First-principles data

r2SCAN meta-GGA gives the (10-11) surface of ilmenite NaSbO3 in R-3 (9.0 Å film) an ionization potential of 6.60 eV. DFT-LDA predicts that a (010)-oriented Al4InAs4Sb surface in #44 (8.2 Å thick film) has an ionization potential of 5.18 eV. DFT (PBE) gives a (10-11)-oriented Cd2BaSb2 surface in #164 (3.7 Å thick film) an ionization potential of 3.93 eV. HSE06@PBE gives a (10-10)-oriented 2H-SiC surface in #186 (H-capped slab of thickness 13.4 Å) an ionization potential of 5.50 eV. HSE03 gives the (110) surface of Ga2PSb in Pmn21 (10.7 Å film) an ionization potential of 5.13 eV. PBE+D3(BJ) gives a freestanding sheet of In2TeSe in #160 (2L) (remark: doubtful) an ionization potential of 5.54 eV. DFT (PBEsol) predicts that a (11-20)-oriented NbTaLi2O6 surface in #148 (10.3 Å thick film) has an ionization potential of 7.03 eV. DFT-LDA gives a (110)-oriented chalcopyrite GaCuSe2 surface (8.0 Å thick film) an ionization potential of 5.41 eV.